DFT results

crystal & symmetry & system & method & remark & energy of formation [eV per atom] \\
\hline
Rh5Cu & C2/m & - & vdW-DF3-opt2 & doubtful: it includes the strain energy of another functional's geometry & 0.06 \\
orthorhombic Ti$_3$C$_2$N & #71 & - & SevenNet-0 (machine-learned potential) & - & -1.25 \\
tetragonal RhCo$_3$ & #123 & - & MACE-MPA-0 (machine-learned potential) & - & 0.06 \\
Cs3Rb3Bi2 & P3m1 & - & PBEsol & - & -0.37 \\
monoclinic RuAsTe & #14 & - & HSE06 & doubtful: it includes the strain energy of another functional's geometry & -0.62 \\
orthorhombic V$_4$Ni$_2$Pd & #65 & - & mBEEF & doubtful: it includes the strain energy of another functional's geometry & -0.15 \\
monoclinic HfPtSe$_3$Te & #12 & atomically thin sheet, 1L & r2SCAN+D3(BJ) & - & -0.75 \\
orthorhombic Sc$_2$NiAs & #38 & - & r2SCAN+rVV10 & - & -1.02 \\